Sc6TeO12 in R-3
functional: DFT-r2SCAN
shear modulus: 85 GPa
elastic modulus: 220 GPa

V2TeO7 in P2_12_12_1
functional: DFT-r2SCAN
shear modulus: 14 GPa
elastic modulus: 31 GPa

Hf3CaN4 in R-3m
functional: DFT-r2SCAN
shear modulus: 161 GPa
elastic modulus: 390 GPa

Zn4MgS5 in Pmn2_1
functional: DFT-r2SCAN
shear modulus: 33 GPa
elastic modulus: 86 GPa

Sc2GdRb3O6 in C2/m
functional: DFT-r2SCAN
shear modulus: 57 GPa
elastic modulus: 143 GPa

Bi2Sc3N2 in R-3m
functional: r²SCAN+D4
shear modulus: 37 GPa
elastic modulus: 93 GPa

Mg4CuO5 in C2/m
functional: r²SCAN+U
shear modulus: 111 GPa
elastic modulus: 273 GPa

Al2ZnAs2Te in Cc
functional: DFT-r2SCAN
shear modulus: 37 GPa
elastic modulus: 93 GPa

Ni9CuO10 in P-1
functional: r²SCAN+U
shear modulus: 95 GPa
elastic modulus: 247 GPa

Ta2Ni2Mg2O9 in P-3c1
functional: r²SCAN+U
shear modulus: 81 GPa
elastic modulus: 210 GPa

Ga4AsPS3 in Pca2_1
functional: r²SCAN+rVV10
shear modulus: 32 GPa
elastic modulus: 79 GPa

NiTe2O5 in C2/c
functional: r²SCAN+U
shear modulus: 23 GPa
elastic modulus: 58 GPa

W3CaLi4O12 in P2/c
functional: DFT-r2SCAN
shear modulus: 32 GPa
elastic modulus: 83 GPa

Zn2CdMgTe4 in I-4
functional: r²SCAN+rVV10
shear modulus: 18 GPa
elastic modulus: 48 GPa

Mo3CrSi8 in P4/mmm
functional: DFT-r2SCAN
shear modulus: 191 GPa
elastic modulus: 443 GPa

Sc2O5Se in P2_1/c
functional: DFT-r2SCAN
shear modulus: 53 GPa
elastic modulus: 133 GPa

HfTi2PbC2 in P63/mmc
functional: DFT-r2SCAN
shear modulus: 104 GPa
elastic modulus: 254 GPa

Cu4KS3 in P4/mmm
functional: DFT-r2SCAN
shear modulus: 21 GPa
elastic modulus: 57 GPa

Hg2Sc7B12 in P-3m1
functional: DFT-PBEsol
shear modulus: 91 GPa
elastic modulus: 229 GPa

Li8Ge2TeSe7 in Pm
functional: r²SCAN+rVV10
shear modulus: 13 GPa
elastic modulus: 33 GPa

ThCu in Cmcm
functional: DFT-r2SCAN
shear modulus: 22 GPa
elastic modulus: 60 GPa

SrCa2Sn2O7 in Cmc21
functional: r²SCAN+rVV10
shear modulus: 70 GPa
elastic modulus: 182 GPa

MgAg2SiO4 in Pc
functional: r²SCAN+rVV10
shear modulus: 24 GPa
elastic modulus: 67 GPa

NbZr2Te2 in I4/mmm
functional: r²SCAN+rVV10
shear modulus: 36 GPa
elastic modulus: 90 GPa